First-principles data

According to r²SCAN, CrS2 (chromium disulfide) in Fd-3m, #227 has a density of states within about 0.4 eV of the Fermi energy of 0.555 states/eV per atom, a spin polarization around the Fermi energy of 67.67 % and a highest spin moment of any atom of 2.552 Bohr magnetons.
According to PBEsol, orthorhombic LaTiO3 in Pnma (+6.75% shear strain between [010] and [001]) has a density of states within about 0.4 eV of the Fermi energy of 0.442 states/eV per atom, a strain-induced change in total energy of 12.37 meV atom⁻¹ and a shear stress component of 4.944 GPa.
According to LDA, CrPt5P in P4/mmm (no spin) has a density of states within about 0.4 eV of the Fermi energy of 1.361 states/eV per atom.
According to rev-vdW-DF2, SnTe2 (tin ditelluride) in P-6m2, #187 (remark: doubtful) has a density of states within about 0.4 eV of the Fermi energy of 0.583 states/eV per atom.
At the OFR2 level, NbWRu2Ni4Si10 in C2 shows a density of states within about 0.4 eV of the Fermi energy of 0.275 states/eV per atom.
According to TM, SnHg2Zn3S6 in C2, #5 has a density of states within about 0.4 eV of the Fermi energy of 0.138 states/eV per atom.
According to MS-PBEl, Pb7SiC4 in P3m1, #156 (external pressure of 2 GPa) has a density of states within about 0.4 eV of the Fermi energy of 0.306 states/eV per atom.
According to mTASK, ordered LaCuAs0.75P0.25 in Imm2, #44 has a density of states within about 0.4 eV of the Fermi energy of 0.512 states/eV per atom.
According to r²SCAN, Cr5NiSe8 in P2/m, #10 has a density of states within about 0.4 eV of the Fermi energy of 0.342 states/eV per atom, a spin polarization around the Fermi energy of 9.09 % and a highest spin moment of any atom of 3.567 Bohr magnetons.
At the LDA level, ordered HfSe1.75Te0.25 in P3m1, #156 (-4.5% biaxial strain in (0001), no Poisson relaxation) shows a density of states within about 0.4 eV of the Fermi energy of 0.199 states/eV per atom.
At the r²SCAN+SOC level, BaCaCuZn4Ge3 in P-4m2 (+3% biaxial strain in the (001) plane) shows a density of states within about 0.4 eV of the Fermi energy of 0.324 states/eV per atom.
At the WC level, Au6InO8 in Fm-3m shows a density of states within about 0.4 eV of the Fermi energy of 0.434 states/eV per atom.
According to r²SCAN, La6LuSe8 in Fm-3m, #225 has a density of states within about 0.4 eV of the Fermi energy of 0.476 states/eV per atom, a G_VRH of 34.59 GPa, an aggregate Young's modulus Y (VRH) of 87.72 GPa, an elastic stiffness c11 of 151.5 GPa, an elastic stiffness c12 of 18.86 GPa and an elastic stiffness c44 of 21.67 GPa.
At the r²SCAN+rVV10 level, CuP2MoSe6 in C2/m, #12 shows a density of states within about 0.4 eV of the Fermi energy of 0.402 states/eV per atom, a spin polarization around the Fermi energy of -12.15 %, a highest spin moment of any atom of 0.399 Bohr magnetons and a total-energy difference E − E(ordered C2) of 55.03 meV atom⁻¹.
At the r²SCAN level, Hg3Sn3S2Te4 in P4mm (on the lattice of Pb3Sn3S2Te4) shows a density of states within about 0.4 eV of the Fermi energy of 0.377 states/eV per atom.
According to PBEsol+D3, C20H20AsF6O4S12 in P-1 (at 4 GPa) has a density of states within about 0.4 eV of the Fermi energy of 0.066 states/eV per atom.
According to LDA, Ni2Pd4Cu3Al3 in P3m1 has a density of states within about 0.4 eV of the Fermi energy of 0.518 states/eV per atom.
According to LDA, Ti4PtNiAl6 in Imm2, #44 has a density of states within about 0.4 eV of the Fermi energy of 0.727 states/eV per atom.
According to v2-sregTM, TiPtS2Se2 in P-3m1, #164 has a density of states within about 0.4 eV of the Fermi energy of 0.268 states/eV per atom.
According to PBEsol, PdAgZnAl in P42/mmc, #131 (remark: doubtful) has a density of states within about 0.4 eV of the Fermi energy of 0.250 states/eV per atom and a total-energy difference E − E(ordered F-43m) of 0.360 meV atom⁻¹.
According to MS-B86bl, Ni3Cu in Pmmn has a density of states within about 0.4 eV of the Fermi energy of 1.007 states/eV per atom, a spin polarization around the Fermi energy of -59.94 % and a highest spin moment of any atom of 0.656 Bohr magnetons.
At the r²SCAN+rVV10+SOC level, SrIn6Zn4 in P-6m2 (remark: doubtful) shows a density of states within about 0.4 eV of the Fermi energy of 0.364 states/eV per atom.
At the LDA level, NbSn4S8Se2 in P3m1 (+3% shear strain between [11-20] and [0001]) shows a density of states within about 0.4 eV of the Fermi energy of 0.177 states/eV per atom.
According to EV93, La5Sn2O12 in C2/m, #12 has a density of states within about 0.4 eV of the Fermi energy of 0.915 states/eV per atom.